formula; symmetry; case; theory; result
ReW3O12; No. 229; -; r2SCAN; density of states within about 0.4 eV of the Fermi level 0.132 states/eV per atom
V3WCo4Ge4; No. 6; -; PBEsol; density of states within about 0.4 eV of the Fermi level 0.885 states/eV per atom
PtCoNi2Si8; No. 166; at 6 GPa; PBEsol; density of states within about 0.4 eV of the Fermi level 0.212 states/eV per atom
ScNb2O6; No. 4; -1% uniaxial strain along [100]; r2SCAN; "density of states within about 0.4 eV of the Fermi level 0.377 states/eV per atom; energy relative to the unstrained cell 0.643 meV/atom; uniaxial stress, positive in tension -1.537 GPa"
HfW4Si3C8; P3m1; -1.5% biaxial strain in the (0001) plane; HSE06; density of states within about 0.4 eV of the Fermi level 0.290 states/eV per atom
In5AlP2As4; P4mm; +2% uniaxial strain along [110], other dimensions held; r2SCAN; density of states within about 0.4 eV of the Fermi level 0.425 states/eV per atom
Ta2Sn3S10; No. 164; on the lattice of Ta2Sn3Se10; rev-vdW-DF2; density of states within about 0.4 eV of the Fermi level 0.343 states/eV per atom
HfMo6P4; P-6m2; -; r2SCAN; density of states within about 0.4 eV of the Fermi level 0.624 states/eV per atom